DFT results

crystal	space group	theory	atomic volume [Å3/atom]
ScGe<sub>2</sub>SbSe<sub>5</sub>	No. 8	PET-OMat-S (machine-learned potential)	26